DFT results

When the band of the symmetric Si-Cl stretch of Cl bonded to Si (mixed with the Si-Si stretch of Si bonded to three Cl and Si; the higher in wavenumber of 2 such; one mode per cell) at the reacting site after the step SiCl4(g) → SiCl3* + Cl* (at two bonded surface atoms (bare Si and bare Si)) on otherwise hydrogen-terminated Si(110) surface (slab model with a cell area of 1.3 nm²) is calculated with rev-vdW-DF2 (remark: the product may have lower forms), the average length of the stretching bonds is 2.066 Å. We ran DFT (PBEsol) on the band of the antisymmetric N-H stretch of hydrogen-bonded NH2 bonded to Hf and Si (one mode per cell) at the reacting site before the step N-H* + N-HfCl3* → (N)2HfCl2* + HCl (earlier: HfCl4 binds at N-H and loses Cl as HCl) on β-Si3N4(0001) with 6.0 NH2 and 6.0 NH per nm² (1.5 nm² cell) and found that its average length of the stretching bonds is 1.034 Å. When the band of the O-H stretch of OH bonded to Hf and Si (one mode per cell) at the reacting site before the step Hf-O-H* + ZnEt2 → Hf-O-ZnEt* + C2H6 (earlier: HfCl4 binds at O-H and loses Cl as HCl, then H2O replaces the grafted group's Cl with OH, releasing HCl (three times)) on Q³ α-cristobalite SiO2(101) surface (4.9 SiOH nm⁻²) (slab model with a cell area of 1.6 nm²) is calculated with rev-vdW-DF2, the average length of the stretching bonds is 0.979 Å. We ran rev-vdW-DF2 on the band of the O-H stretch of hydrogen-bonded OH bonded to two Al and Ru (the lower in wavenumber of 2 such; one mode per cell) at the reacting site after the step O-H* + Ru(EtCp)2 → O-Ru(EtCp)* + EtCpH on hydroxylated α-Al2O3(0001) slab bearing 15.3 bridging OH per square nanometer of surface (slab model with a cell area of 1.4 nm²) (remark: the product may have lower forms) and found that its average length of the stretching bonds is 0.991 Å. When the band of the symmetric C-H stretch of CH3 bonded to C (3 modes per cell) at the reacting site before the step O-SiH2(NHtBu)* + H2O → O-SiH2(OH)* + tBuNH2 (earlier: SiH2(NHtBu)2 binds at O-H and loses NHtBu as tBuNH2) on a-InGaZnO4 (6.9 OH/nm²) (slab model with a cell area of 1.2 nm²) is calculated with DFT (PBEsol) (remark: one small patch, and a learned potential made the glass), the average length of the stretching bonds is 1.105 Å. We ran rev-vdW-DF2 on the band of the symmetric Ir-N stretch of N bonded to two C and two Ir (mixed with the motion of the slab's own bonds; one mode per cell) at the reacting site before the step NMe2* + H* → HNMe2 (earlier: HNMe2 dissociates at a bond to H) on clean (111) surface of iridium (slab model with a cell area of 1.0 nm²) and found that its average length of the stretching bonds is 2.137 Å. When the band of the symmetric C-H stretch of CH3 bonded to C (2 modes per cell) at the reacting site after the step SiH3(NiPr2) → SiH3* + NiPr2* on clean (0001) surface of ruthenium (slab model with a cell area of 1.0 nm²) is calculated with DFT (PBEsol) (remark: the product may have lower forms), the average length of the stretching bonds is 1.102 Å.